{"formula": "Y-Ru-Pt compound Y5RuPt2", "sg": "Pbam, orthorhombic", "xc": "r2SCAN", "calculated energy band gap [eV]": 0.00}
{"formula": "lithium protactinium selenide (Li4PaSe4)", "sg": "C2/m, monoclinic", "xc": "HSE06", "calculated energy band gap [eV]": 2.57}
{"formula": "rubidium aluminum fluoride (Rb3AlF7)", "sg": "P4/mbm, tetragonal", "xc": "HSE06", "calculated energy band gap [eV]": 0.00}
{"formula": "orthorhombic Eu2TiO5", "xc": "HSE06", "calculated energy band gap [eV]": 3.42}
{"formula": "potassium gold plutonium oxide (K2AuPuO6)", "sg": "I4/mmm, tetragonal", "xc": "HSE06", "calculated energy band gap [eV]": 1.88}
{"formula": "Cu-Au-Bi compound CuAu5Bi4", "sg": "I4, tetragonal", "xc": "r2SCAN", "calculated energy band gap [eV]": 0.00}
{"formula": "cesium iron fluoride (Cs3Fe2F9)", "sg": "P63/mmc, hexagonal", "xc": "HSE06", "calculated energy band gap [eV]": 5.31}
{"formula": "Sr16V12O39", "sg": "P1", "xc": "HSE06", "calculated energy band gap [eV]": 1.36}
{"formula": "nickel chromium sulfide (Ni2CrS4)", "sg": "Imma, orthorhombic", "xc": "HSE06", "calculated energy band gap [eV]": 0.00}
{"formula": "cerium uranium nitride (Ce5UN6)", "sg": "C2/m, monoclinic", "xc": "r2SCAN", "calculated energy band gap [eV]": 0.00}
{"formula": "RbK3Sb2O5", "sg": "Cm, monoclinic", "xc": "HSE06", "calculated energy band gap [eV]": 4.16}
{"formula": "Ag-In-Ga compound Ag2In4Ga", "sg": "C2/m, monoclinic", "xc": "r2SCAN", "calculated energy band gap [eV]": 0.00}
{"formula": "strontium calcium indium bromide (SrCaIn2Br6)", "sg": "R3, rhombohedral", "xc": "HSE06", "calculated energy band gap [eV]": 4.20}
{"formula": "Cd3InCr8S16", "sg": "R3m", "xc": "r2SCAN", "calculated energy band gap [eV]": 0.00}
{"formula": "tetragonal BiFeO3", "xc": "GW (G0W0@r²SCAN)", "calculated energy band gap [eV]": 2.44}
{"formula": "InPaGe2O8", "sg": "I-4m2, tetragonal", "xc": "HSE06", "calculated energy band gap [eV]": 4.71}
{"formula": "barium platinum arsenide (BaPt2As2)", "sg": "P21/m, monoclinic", "xc": "HSE06", "calculated energy band gap [eV]": 0.00}
{"formula": "nickel manganese platinum oxide (Ni2MnPtO8)", "sg": "P2/m, monoclinic", "xc": "HSE06", "calculated energy band gap [eV]": 0.00}
{"formula": "PuH2", "sg": "Fm-3m", "xc": "HSE06", "calculated energy band gap [eV]": 0.00}
{"formula": "radium lanthanum iridium oxide (Ra2LaIrO6)", "sg": "Fm-3m, cubic", "xc": "HSE06", "calculated energy band gap [eV]": 1.03}
{"formula": "rubidium cobalt molybdenum chloride (RbCoMoCl6)", "sg": "C2, monoclinic", "xc": "r²SCAN+U+rVV10", "calculated energy band gap [eV]": 2.89}
{"formula": "Li6NBr2Cl", "sg": "I4/m, tetragonal", "xc": "r2SCAN", "calculated energy band gap [eV]": 2.90}
{"formula": "sodium lithium rhenium bromide (NaLiReBr6)", "sg": "P-31c, trigonal", "xc": "HSE06", "calculated energy band gap [eV]": 2.71}
{"formula": "LaGeSi", "sg": "I-4m2, tetragonal", "xc": "r2SCAN", "calculated energy band gap [eV]": 0.00}
{"formula": "lithium tin bromide (Li2SnBr4)", "sg": "C2/m, monoclinic", "xc": "HSE06", "calculated energy band gap [eV]": 3.04}
{"formula": "Rb2Rh(CO3)2", "sg": "C2/m, monoclinic", "xc": "HSE06", "calculated energy band gap [eV]": 2.48}
{"formula": "Hg2MnCl6", "sg": "C2/m", "xc": "HSE06", "calculated energy band gap [eV]": 3.10}
{"formula": "thallium chromium molybdenum oxide (TlCrMo2O8)", "sg": "P-3m1, trigonal", "xc": "r²SCAN+U", "calculated energy band gap [eV]": 2.97}
{"formula": "Ag2GeP2", "sg": "I-42d, tetragonal", "xc": "HSE06", "calculated energy band gap [eV]": 0.19}
{"formula": "Tl3SeI", "sg": "P63/mmc, hexagonal", "xc": "r²SCAN+rVV10", "calculated energy band gap [eV]": 1.33}
{"formula": "C22H12Cl2", "sg": "P21/c, monoclinic", "xc": "HSE06", "calculated energy band gap [eV]": 1.06}
{"formula": "calcium hafnium titanium oxide (CaHfTi2O7)", "sg": "P-1, triclinic", "xc": "HSE06", "calculated energy band gap [eV]": 4.63}